Formula & Space group & Case & Method & Result & expt. \\
\hline
Rb2HgH4 (rubidium mercury hydride) & P2_1/m & - & hybrid DFT (HSE06) & calculated band gap 4.22 eV & - \\
HgIn2Se4 (mercury indium selenide) & Fd-3m & - & r²SCANh & magnetic moment per atom 0.00 μB per atom & - \\
Tl3PbAl7O13 & R3c & - & DFT (r2SCAN) & calculated minimum direct band gap 4.27 eV & - \\
Zn2Ga2S5 (zinc gallium sulfide) & C2 & - & r²SCAN+rVV10 & crystallographic density Dx 3.89 g/cc; formation energy with respect to competing phases 20 meV/atom; cohesive energy Ec 3.65 eV atom⁻¹ & - \\
CsBaPd6Si2 (cesium barium palladium silicide) & P6/mmm & - & DFT (r2SCAN) & bulk elastic modulus 14 GPa & - \\
apatite-type Ba5(AsO4)3F & - & - & DFT (r2SCAN) & crystallographic density Dx 5.01 g/cc; formation energy with respect to competing phases -1 meV/atom; cohesive energy Ec 5.20 eV atom⁻¹ & - \\
Ti2Ru2PtTe (titanium ruthenium platinum telluride) & I-4m2 & - & DFT (r2SCAN) & formation energy per atom -0.62 eV atom⁻¹ & - \\
orthorhombic LaInO3 & Pnma & - & DFT (r2SCAN) & ε(0) 24.6 & static permittivity = 39 (perovskite) \\
Ti5Ta intermetallic & P6/mmm & - & DFT (PBEsol) & mean atomic volume 16.7 Å³ per atom & - \\
Se7S2 & C2 & (100) surface & r²SCAN+rVV10 & valence band maximum below the vacuum level 5.48 eV & - \\
Cu1 Na1 O12 U2 V2 & P2_1 & - & r²SCANh & formation energy per atom -2.72 eV atom⁻¹ & - \\
As3 Mo3 Si1 & P6_3/m & - & r²SCAN+rVV10 & bulk elastic modulus 109 GPa & - \\